Calculated properties

- In3Ni2 (P-3m1), (0001) face, 10.7-Å-thick slab: DFT (PBE) N(E) within ~0.2 eV of EF 0.530 states/eV per atom
- A15 Nb3Ga (Pm-3n): optB88-vdW N(E) within ~0.4 eV of EF 1.280 states/eV per atom
- Al2InSb3 (Imm2): DFT (PBE) cell volume per atom 32.1 Å^3/atom
- AlScCu2O4 (P2/m), neutral antisite copper on the aluminum sublattice, 32-atom simulation cell, with respect to the elemental phases: vdW-DF-C09 (remark: doubtful: it includes the strain energy of another functional's geometry) defect formation enthalpy ΔHf 6.38 eV
- CdSnTe2 (R-3m): DFT (PBEsol) N(E) within ~0.2 eV of EF 0.276 states/eV per atom, mean carrier speed at the Fermi energy 6.376 10⁵ m/s
- Hf3SSe5 (R3), sheet, 2 layers: optB88-vdW E_vac − E_CBM 5.25 eV
- AlGa2As3 (Imm2), (010) face, 18.1-Å-thick slab: DFT (PBEsol) E_vac − E_CBM 4.30 eV
- ZrTaSi4 (F222): DFT-LDA N(E) within ~0.4 eV of EF 0.243 states/eV per atom